Within r2SCAN with a full core hole, an O atom (neighbours Ga at 1.80 Å (which has 4 O), Zn at 1.89 Å (4 O), Zn at 1.98 Å (4 O)) in Ga-Zn-O in the amorphous phase (Ga:Zn at. ratio 1:5) (sample 3, generated by quenching, no defect introduced, smeared by 1 eV, energy axis anchored to the peak position measured for ZnO) (remark: not checked against measurements; a learned potential made the glass) is found to have an O K-edge σ_abs at peak 1 of 2 of 1.24 Mb and a maximum cross-section σ_max of O K-edge absorption peak 2 of 2 of 0.42 Mb.
A surface Co atom (bonded to 9 Co, and to Cl of the adsorbate; 0.1 Å above the adsorbate-free surface's top heavy atom; one of 5 alike) beside the adsorbed product of the step AlCl3 → AlCl2* + Cl* on clean Co(0001) (1.19 nm⁻² coverage) was studied in r2SCAN on r2SCAN+rVV10 geometries (remark: the product may have lower forms), where its Q_Bader of Co (ground state) equals 0.10 e, its Bader charge on core-ionised Co, counting the hole's positive charge equals -0.01 e, its ground-state μ_spin(Co) equals 1.89 Bohr magnetons and its local spin moment of Co in the presence of the core hole equals 0.52 Bohr magnetons.
Within r2SCAN ΔSCF, the Y_Zr–Al_Zr pair in monoclinic zirconium dioxide (No. 14) (charge -2, atom: Al with 6 O at 1.87 to 2.11 Å, part of the defect) (remark: such values missed their lab check, which had only other elements) is found to have an Al 2p BE shift referenced to the aluminum-on-zirconium defect with charge -1 of -0.33 eV, an Al 2p initial-state CLS vs. Al_Zr (q = -1) of -0.35 eV and a core-hole screening contribution to the Al 2p binding-energy shift with respect to substitutional Al_Zr with charge -1 of 0.02 eV.
H out-diffusion at the Rh(100) surface (10.4 H nm⁻² adsorbed layer with 6 atoms per cell, most weakly bound atom from its lowest-energy site at depth 2.15 to 4.3 Å to its lowest-energy site at depth 0 to 2.15 Å, other atoms of the layer left on the surface, tunneling excluded) was studied in BEEF-vdW + harmonic transition-state theory on rescaled rev-vdW-DF2 geometries and vibrations (remark: not checked against measurements; the saddle leads to a state with another adatom moved), where its log₁₀ rate constant (s⁻¹) at 200 °C equals 7.7, its log₁₀ rate constant (s⁻¹) at 300 °C equals 8.6 and its log₁₀ rate constant (s⁻¹) at 400 °C equals 9.2.
W_Hf in ferroelectric orthorhombic hafnia (charge -3, spin 1/2, about C1 symmetry, nucleus: O with 1 W at 2.03 Å and 3 Hf at 2.04 to 2.86 Å, 2.03 Å from the atom with the most spin) was studied in r2SCAN on HSE06 geometries (remark: the electron may be partly the host's own; in a test radical the isotropic part was over 25% off the all-electron value), where its a_iso(¹⁷O) equals -4.00 MHz and its anisotropic part b of the ¹⁷O hyperfine interaction (A∥ = a_iso + 2b) equals -6.73 MHz.
Within r2SCAN+rVV10, the Nb/o-ZrO2/Nb stack in short circuit ((001)-oriented Pca2_1 film, (110)-oriented metal) (abrupt single-domain model, 8 cation planes across the film, bcc Nb lattice-matched to the film by strain, cubic fluorite as the polarization reference) (remark: not checked against measurements) is found to have an electric field across the film thickness (negative when opposing the polarisation) of -1.3 MV/cm.
The band of the Si-O stretch of OH bonded to Si (mixed with the bend of OH bonded to Si; motion of the slab's own bonds; the highest in wavenumber of 3 such; one mode per cell) at the reacting site before the step O-H* + O-SiMe2(NMe2)* → (O)2SiMe2* + HNMe2 (earlier: SiMe2(NMe2)2 binds at O-H and loses NMe2 as HNMe2) on a-SiO2 with 4.1 surface OH sites per nm² (1.5 nm² supercell) was studied in rev-vdW-DF2 (remark: one small patch, and a learned potential made the glass), where its avg. bond length (stretching bonds) equals 1.613 Å.
V_N in cubic boron nitride (total magnetic moment 1 μB for q = 0 and 0 μB for q = -1) was studied in HISS (remark: a lower electronic state was found; such barriers missed their lab check, and real ones can be far lower), where its classical electron-capture energy barrier from the crossing of the configuration-coordinate curves, initial charge 0 equals 0.00 eV, its Marcus-theory energy barrier to electron capture, initial charge 0 equals 0.01 eV and its Marcus-theory energy barrier to hole capture, initial charge -1 equals 1.85 eV.
Within hybrid DFT (HSE06), the H_i–La_Zr pair in ordered Hf0.5Zr0.5O2 (No. 7) (ordered alloy, ground-state structure in each charge state) (remark: not checked against measurements) is found to have a relaxation volume in charge state 0 of 14.5 Å³, a strain derivative of the formation energy in charge state 0 under tensile biaxial strain in the (001) plane of -276 meV/% and a strain derivative of the defect formation energy under uniaxial tension along [100], charge state 0 of -81 meV/%.
La on Hf's site next to La on Hf's site in HfSiO4 (I41/amd) (charge 0, spin 1, about C1 symmetry, nucleus: Hf with 8 O at 2.03 to 2.30 Å, 2.09 Å from the atom with the most spin) was studied in DD-PBE0 on HSE06 geometries (remark: the defect's images may have set the spin's place), where its atomic spin population (Voronoi partitioning) equals -0.013 electrons.
Within ωB97M-V/C-PCM//B3LYP-D4, the scission by HF(aq) with HCl(aq) of the Si–N bond in the Si(NH2)(OH)2-N(SiH3)2 cluster model of SiN_x (3 additional explicit water molecules, 1 M preassociated etchant, associative pathway) (remark: this method missed its lab check) is found to have a ΔG of the reactant complex vs. separated reactants (25 °C) of -34.9 kJ/mol, a free energy of the Si–F bond-forming transition state TS1 relative to the isolated reactants at 25 °C of -7.1 kJ/mol, a Gibbs energy change from the separated reactants to the first intermediate (adduct) at 25 °C of -39.8 kJ/mol, a ΔG(separated reactants → TS2) at 25 °C (H transfer) of -14.5 kJ/mol, a Gibbs energy ΔG of the 2nd intermediate (addition complex) relative to the infinitely separated reactants at 25 °C of -64.0 kJ/mol and a G(TS3, Si-N breaking) − ΣG(isolated reactants) at 25 °C of -54.2 kJ/mol.
Within PBEsol ΔSCF on r2SCAN geometries, C on As's site next to Sn on Ga's site in zinc-blende GaAs (F-43m) (charge 0, atom: Sn with 1 C at 2.21 Å and 3 As at 2.64 Å, part of the defect) (remark: such values missed their lab check, which had only other elements; one k-point can split like atoms by about 0.3 eV) is found to have a Sn 3d BE shift referenced to the tin-on-gallium defect with charge +1 of -0.25 eV.
V_O + H near the interface of a-HfO2 on a-Al2O3 (1.9 angstroms inside the HfO2 (amorphous) from interface 1) was studied in HISS (remark: one site in one model; the defect moves or rebonds away from this site; a lower structure may be missing; the passivant doesn't stay bonded at the defect; a nearby site is lower; a lower state of another sort isn't counted; includes a wider rearrangement of the stack; not checked against measurements), where its binding energy of H relative to a free H atom (positive if bound), Fermi level at the VBM of amorphous HfO2 equals 4.48 eV and its H binding energy with E_F at midgap of a-HfO2 (free-atom reference, positive = bound) equals 1.30 eV.
An In atom (bonded to 5 O; 3.97 Å from the defect) at an O vacancy holding two H (charge 0; as two H on metals; the missing O was bonded to 4 In; nearest metals In at 2.1 Å, In at 2.2 Å, In at 2.5 Å, In at 2.5 Å and Ga at 3.6 Å) in a-In–Ga–Zn–O with cation ratio In:Ga:Zn = 3:1:2 was studied in LAK on r2SCAN geometries (remark: such values missed their lab check, which had only other elements; a learned potential made the glass), where its QCC C_Q for In-115 equals -208 MHz.
the reaction Ru(C6H6)(chd)* → Ru(C6H6)* + chd* on Al-terminated RuAl(100) precovered with 1.2 chd per nm² (1.61 nm² cell, chd: 1,3-cyclohexadiene) was studied in RPBE//rev-vdW-DF2 (remark: no saddle, and the path may rise further; the reactant is unbound in this method, so this means little), where its forward barrier on the proposed reaction coordinate, measured from the adsorbed reactant equals 3.99 eV.
H_i in a-Sn-Zn-O (Sn:Zn = 1:1) (155-atom supercell, sample 4) was studied in HISS (remark: a learned potential made the glass; the activation energy is too high, to judge by measurements on In-Ga-Zn oxides), where its long-range migration barrier from the lowest-energy site, charge state +1 equals 1.49 eV.
The reaction Al(OiPr)3* → Al vacancy + Al(OiPr)3(g) at a top Al atom (originally bonded to 3 O and 3 F) on (0001) surface of fluorinated α-Al2O3, 15.3 F atoms/nm² (surface unit cell of 1.37 nm²) was studied in rev-vdW-DF2//r2SCAN+rVV10 (remark: not checked against measurements; a state may be metastable), where its ΔE_des of the etch product equals 2.68 eV.
a bilayer of HfSSe (Se-Hf-S from the bottom) on HfS2 in AbC CaB stacking (sites lettered from the bottom, anions in capitals, strained to a common lattice) was studied in HSE06-D3(BJ) on r2SCAN+rVV10 geometries (remark: not checked against measurements; sensitive to the layer spacing, which this method didn't relax), where its E − E(AbC AbC) equals 120.87 meV per unit cell.
Within LAK on r2SCAN geometries, bulk AlAs (F-43m) in which 3.12% of the aluminum sites are occupied by beryllium (impurity density 6.8×10²⁰ cm⁻³) (periodic dopants in charge state q = 0, undoped lattice parameters from r2SCAN, w/o SOC) (remark: not checked against measurements) is found to have a Fermi level position below the valence band maximum of 0.144 eV and an ε_c − ε_F of 2.289 eV.
Within B3LYP-D4/C-PCM, Si nitride Si-N scission by HF (SiF3-NHSiH3 cluster, aqueous phase) (no extra explicit waters, [etchant] = 1 mol/L, by an associative mechanism) (remark: this method missed its lab check; ωB97M-V's Si-N barriers are far below those from measured etch rates) is found to have a ΔG(lower → upper point) at T = 25 °C using the barrier-determining pair from ωB97M-V of 79.9 kJ/mol.
Within r2SCAN with HSE06 band edges + a polaron self-interaction correction, Sc_Zn in cubic ordered ZnSe0.25S0.75 (No. 215) (ordered alloy) (remark: such peaks were too low in GaN; this method missed its lab check on levels) is found to have a luminescence peak if a centre of charge 0 captures a hole radiatively of 2.18 eV.
Within r2SCAN with HSE06 band edges, interstitial O in YAl3N4 (Cm) (an ordered alloy, in the growth that favours it most, with chemical potentials relative to the elements of -4.53 eV for O) (remark: a lower state may be missing; the host itself is unstable; the chemical potentials are unsure; not checked against measurements) is found to have a formation energy (E_F = E_g/2) of 3.33 eV.
Within HISS, a regular Si atom (as a self-trapping site) near the interface of HfO2/nitrided SiO2 on Si(001) (within amorphous SiO2, 1.1 Å from interface 3 (second SiO2/HfO2 boundary), site bound to 2 N + 2 O) (remark: one site in one model; shallow levels aren't counted) is found to have an equilibrium charge state for any Fermi level position in the Si gap of 0.00 e.
A C atom (in a molecule with no bond to the surface; bonded to 2 H, O and C) of intact adsorbed BuOH on β-Si3N4(0001) with 6.0 NH2 and 6.0 NH per nm² (coverage 0.67 per nm²) was studied in PBEsol ΔSCF on r2SCAN+rVV10 geometries (remark: its lab check passed, but had no case like this), where its C 1s BE (vs. E_vac of the adsorbate-free surface, one-point calibration to experiment) equals 290.46 eV.
a free-standing (111) film of 6 cation layers cut from polar orthorhombic (Pca21) HfO2 (polar axis c, with 1 × (OH⁻ added on the positive face and H⁺ added on the negative face), doped with 2 Gd for Hf and 1 O vacancy per 45 Å² cell, dopants in the outermost cation layer at the polarization's negative face) was studied in LDA on r2SCAN+rVV10 geometries (remark: not checked against measurements; includes a lasting rearrangement of the host), where its dopant solution energy (bixbyite Gd2O3 consumed, monoclinic HfO2 formed) equals -0.602 eV per Gd.
Within HSE06 on r2SCAN+rVV10 geometries, polar Pca2₁ Hf0.5Zr0.5O2 containing Zn on 3.12% of cation sites together with compensating O-site vacancies on 1.56% of O sites ((111) film, +2% biaxial strain, Zr16Hf15ZnO63 SQS cell, homogeneous polarization switching with polar and spacer layers interchanged) (remark: another path to the same state is lower) is found to have a calculated band gap (at the transition state) of 5.26 eV.
An O atom (bonded to 3 In and 1 Zn at 2.04 to 2.28 Å) in amorphous In-Zn oxide (In:Zn = 1:1) (defect-free, quenched sample 7) was studied in DFT (r2SCAN) (remark: such values missed their lab check; a learned potential made the glass), where its ¹⁷O quadrupolar coupling constant C_Q equals 2.16 MHz and its η (EFG) equals 0.74.
An O atom (bonded to 2 In and 2 Zn at 1.98 to 2.22 Å) in In-Zn-O in the amorphous phase (In:Zn at. ratio 1:2) (defect-free, melt-quenched sample 6) was studied in DFT (r2SCAN) (remark: such values missed their lab check; a learned potential made the glass; the sign means little, as η is near 1), where its ¹⁷O quadrupolar coupling constant C_Q equals -2.59 MHz and its η (EFG) equals 0.92.
Within HSE06 on r2SCAN geometries, a Zn atom (bonded to 5 O at 1.96 to 2.22 Å) in In-Zn-O in the amorphous phase (In:Zn at. ratio 1:5) (defect-free, melt-quenched sample 3) (remark: such values missed their lab check; a learned potential made the glass) is found to have a C_Q(⁶⁷Zn) of -23.2 MHz.
Within r2SCAN on r2SCAN+rVV10 geometries, a vacuum-separated ZrO2 (101) slab containing 6 cation planes and constructed from the tetragonal structure (space group P42/nmc) (3.6 × 3.6 × 5.2 Å cell setting, bare surfaces, 2 Zr replaced by Sc in the 2nd cation layer and 1 O removed from the slab per 45 Å² cell) (remark: the same calculation in r2SCAN+rVV10 missed its lab check; the doped film is only metastable; the doped film is only metastable with the dopants in the middle; includes a rearrangement of a face with the dopants in the middle) is found to have a segregation energy from the film center, negative if favorable of -0.468 eV per Sc.
Within DFT (r2SCAN), ZrO2 (Pca2₁) doped with Sn at 6.25% of the cation sublattice ((001)-oriented film, ε = 0% (biaxial), one Zr30Sn2O64 special quasirandom structure, monodomain, x1 along the long cell axis, x3 along P referenced to fluorite) (remark: not checked against measurements) is found to have an effective d33 of a film clamped by its substrate, along the film normal of -5.56 pm/V.
Within r2SCAN on r2SCAN+rVV10 geometries, a surface Ti atom (bonded to 5 O, and to C of the adsorbate; 0.9 Å below the adsorbate-free surface's top heavy atom) beside the adsorbed product of the step AlMe3 → AlMe2* + Me* on pristine (110) facet of rutile-type TiO2 (0.87 nm⁻² coverage) (remark: the product may have lower forms) is found to have a Q_Bader of Ti (ground state) of 2.20 e.